formula  space group  case  functional  remark  result
9R-BaMnO₃  -  -  r²SCAN+U, quasi-harmonic to first order  -  r2SCAN+U mean linear CTE at 300 K 10.9 ppm/°C; r²SCAN+U average coefficient of linear thermal expansion between 300 and 1000 K 12.3 ppm/°C; r2SCAN+U Grüneisen parameter γ at 300 K 1.49; αK_T at 300 K from r²SCAN+U 3.71 MPa/K
SrRhAl4Ge2  P4/mmm  -  r²SCAN  -  shear modulus 55 GPa; Young's modulus 136 GPa
rhombohedral LiMgTi₂TaC₂O₃  R3m  spin-orbit: if heavy  the Boltzmann equation for a metal (r²SCAN, scaled by Ziman's formula, with PBEsol's spin-orbit correction)  -  r2SCAN Ziman electron-phonon resistivity at 77 K, SOC-corrected where applicable 3.44 μΩ cm
trigonal Li₂Ca₆Sc₄O₁₁  P3̄m1  -  r²SCAN, from the optical spectrum  -  free-carrier plasma frequency ωp 1.40 eV
monoclinic Lu₂CrSbO₇  C2/c  temperature: 300  Boltzmann equation in r²SCAN+U  without scattering by spins  κl,avg at T = 300 K from r²SCAN+U 2.42 W/mK; lowest directional κL at 300 K (r2SCAN+U, phonon BTE) 2.30 W/mK; r2SCAN+U Boltzmann-transport phonon thermal conductivity anisotropy factor (highest/lowest direction) at T = 300 K 1.15
rhombohedral AuGeP  R3m  -  Meep, on r²SCAN with the gap of HSE06  -  WGP extinction ratio at 248 nm 35.4 dB; WGP transmittance at 248 nm 46 %
hexagonal SrWSiN₄  P6₃  -  DD-r²SCANH with spin-orbit coupling  -  DD-r²SCANH Eg(min. direct) − Eg(fundamental) 0.05 eV
tetragonal Ag₂CdGeS₄  I4̄2m  temperature: 900, bands: hse06, carriers: holes, doping: 19  perturbation theory (r²SCAN)  -  electronic contribution to the dielectric constant as entered in AMSET 6.5
orthorhombic MgIr₂Sn₂  Pmmn  -  GGA-PBEsol  -  bulk resistivity at room temperature 24 μΩ cm
chalcopyrite MgSnAs₂  -  -  HSE  -  calculated minimum direct energy gap 1.30 eV
tetragonal LiGaO₂  P4₁2₁2  wavelength: 193, thickness: 1200, diameter: 40, bias: 3, gap: G0W0, bands: semilocal  a photodiode's simulation (drift-diffusion, with G0W0's gap and AMSET on r²SCAN's bands)  -  PD bandwidth 19.88 GHz; quantum efficiency η at λ = 193 nm 100 %; bandwidth-efficiency product 19.87 GHz; photodiode saturation current density 2456.3 A/cm²
rhombohedral NdPaO₄  R3̄m  -  r²SCANh  4f levels left out  calculated Eg 4.6 eV